| Crystal | Case | Functional | Remark | Result |
|---|---|---|---|---|
| ZrO<sub>2</sub> (polar orthorhombic, No. 29) doped with Ga and Ta on 6.25% and 6.25% of the cation sites respectively | σ = 0, Zr<sub>28</sub>Ga<sub>2</sub>Ta<sub>2</sub>O<sub>64</sub> SQS (one configuration), homogeneous P reversal through P4_2/nmc | DFT (r2SCAN) | not checked against measurements | polarization reversal barrier 21.7 meV per formula unit; E<sub>reversed</sub> − E<sub>initial</sub> (dopants fixed in place) 2.6 meV per formula unit; spontaneous polarization P<sub>s</sub> (half the switched charge along c) 45.7 μC/cm² |
| polar orthorhombic HfO<sub>2</sub> (space group 29) with a cation-site Ce fraction of 6.25% | (111)-oriented film at +1% biaxial strain, single Hf<sub>30</sub>Ce<sub>2</sub>O<sub>64</sub> special quasirandom structure, lowest unconstrained polarization-switching path found for 32 formula units | r2SCAN+rVV10 | not checked against measurements | polarization reversal barrier 59.1 meV per formula unit |